First-principles data

- germanium dangling bond with two Ge neighbors and one O neighbor, near the interface between Ge(001) and GeO2, 0.9 Å into the Ge from interface 1, total charge 0, reaction: among the atoms of Ge-H + HCl, a step that breaks Ge-H and O-H and forms Ge-Cl and H-H: HISS + transition-state theory with a kT/h prefactor (remark: one path at one site in one model; a more direct path may be much lower; not checked against measurements) log10 of the zero-point-energy-corrected forward reaction frequency in Hz (s⁻¹) at 125 °C -2.0, log10 of the zero-point-energy-corrected forward reaction frequency in Hz (s⁻¹) at 400 °C 4.3
- silicon dangling bond with two Si neighbors and one O neighbor, near the interface between Si(001) and SiO2, 1.2 Å into the Si from interface 1, total charge 0, reaction: Si-F + H2O → Si-OH + HF: RPBE + transition-state theory with a kT/h prefactor (remark: one path at one site in one model; not checked against measurements) log10 of the zero-point-energy-corrected forward reaction frequency in Hz (s⁻¹) at 125 °C -8.6, log10 of the zero-point-energy-corrected forward reaction frequency in Hz (s⁻¹) at 400 °C 0.4, log10 kr (s⁻¹, ZPE-corrected, T = 125 °C) 0.6, log10 kr (s⁻¹, ZPE-corrected, T = 400 °C) 5.8